Computed values

PET-OMat-S (machine-learned potential) gives ordered Hf$_{0.5}$Zr$_{0.5}$O$_2$ (No. 88) (+2.4% uniaxial strain along [001], other dimensions held) an E$_{strained}$ − E$_{unstrained}$ of 4.983 meV/atom and an applied uniaxial stress (σ > 0 for tension) of 5.507 GPa. PET-MAD-S 1.6 (machine-learned potential) gives Ge$_5$Si (No. 156) (-1% biaxial strain in the (0001) plane) an E$_{strained}$ − E$_{unstrained}$ of 2.217 meV/atom and an avg. in-plane stress (+ = tension) of -1.592 GPa. MACE-MPA-0 (machine-learned potential) gives AuCu3Sn4 (P2/m) (+0.5% biaxial strain in the (001) plane) an E$_{strained}$ − E$_{unstrained}$ of 0.272 meV/atom and an avg. in-plane stress (+ = tension) of 0.428 GPa. MACE-MPA-0 (machine-learned potential) predicts that ordered Hf$_{0.5}$Ti$_{0.5}$O$_2$ (No. 8) (+3% biaxial strain in the (010) plane) has an E$_{strained}$ − E$_{unstrained}$ of 19.53 meV/atom and an avg. in-plane stress (+ = tension) of 7.211 GPa. PBE predicts that ordered HfSn$_{0.5}$Si$_{0.5}$O$_4$ (No. 35) (+1.5% biaxial strain in the (010) plane) (remark: doubtful) has an E$_{strained}$ − E$_{unstrained}$ of 7.522 meV/atom. MACE-MPA-0 (machine-learned potential) predicts that KLaSn$_2$O$_6$ (No. 123) (-0.8% biaxial strain in the (100) plane) has an E$_{strained}$ − E$_{unstrained}$ of 1.795 meV/atom and an avg. in-plane stress (+ = tension) of -2.650 GPa. PBEsol gives high quartz (silicon(IV) oxide) (-1.2% biaxial strain in the (11-20) plane) an E$_{strained}$ − E$_{unstrained}$ of 2.541 meV/atom and an avg. in-plane stress (+ = tension) of -2.453 GPa. PET-OMAD-S (machine-learned potential) gives ordered W$_{0.2}$Mo$_{0.8}$ (No. 69) (+5.4% shear strain between [001] and [010]) an E$_{strained}$ − E$_{unstrained}$ of 17.14 meV/atom and a shear stress σ$_s$ of 6.672 GPa. PET-OMAD-S (machine-learned potential) gives HfZr$_2$CN$_2$ (No. 156) (+1.2% uniaxial strain along [0001]) an E$_{strained}$ − E$_{unstrained}$ of 1.479 meV/atom and an applied uniaxial stress (σ > 0 for tension) of 3.408 GPa. MACE-MPA-0 (machine-learned potential) gives lanthanum(III) hydride (No. 225) (-1% uniaxial strain along [110]) an E$_{strained}$ − E$_{unstrained}$ of 0.394 meV/atom and an applied uniaxial stress (σ > 0 for tension) of -1.168 GPa. PBEsol predicts that w-indium mononitride (+1.5% biaxial strain in the (10-10) plane) has an E$_{strained}$ − E$_{unstrained}$ of 4.461 meV/atom and an avg. in-plane stress (+ = tension) of 3.213 GPa. LDA predicts that Mg$_6$SeTe$_5$ (No. 65) (+1.6% biaxial strain in the (001) plane) has an E$_{strained}$ − E$_{unstrained}$ of 4.325 meV/atom and an avg. in-plane stress (+ = tension) of 1.672 GPa. rigid-ion Morse (force field) gives GeSi3O8 (C2/m) (+1.6% biaxial strain in the (001) plane) an E$_{strained}$ − E$_{unstrained}$ of 7.947 meV/atom and an avg. in-plane stress (+ = tension) of 9.069 GPa. PBEsol gives ordered Ta$_{0.25}$Nb$_{0.75}$O$_2$ (No. 65) (+1% biaxial strain in the (001) plane) (remark: doubtful) an E$_{strained}$ − E$_{unstrained}$ of 2.715 meV/atom. PET-MAD-S 1.6 (machine-learned potential) predicts that Ca3La3Sn2 (Pmmm) (-1.5% biaxial strain in the (001) plane) has an E$_{strained}$ − E$_{unstrained}$ of 3.193 meV/atom and an avg. in-plane stress (+ = tension) of -1.103 GPa. LDA gives Cd5ZnS3Se3 (P3m1) (-0.5% biaxial strain in the (0001) plane) an E$_{strained}$ − E$_{unstrained}$ of 0.445 meV/atom and an avg. in-plane stress (+ = tension) of -0.478 GPa.